Q: What does SevenNet-l3i5 (machine-learned potential) give for Pd substituting for Pt (next to 8 Fe and 4 Pt) in Fe5Pt3 (Cmmm) (1 in 12) (remark: doubtful: it relaxed to a cell whose proportions differ from the given one's by over 8%)?
A: The energy of substitution is 0.33 eV.

Q: What does DFT-r2SCAN give for the (010) surface of Cu2TeSe3 (Cc) (17.1 Å film)?
A: The average nearest-neighbor distance is 2.423 Å, the height difference between the highest and lowest nuclei in the film is 15.99 Å and the shortest nearest-neighbor distance is 2.343 Å.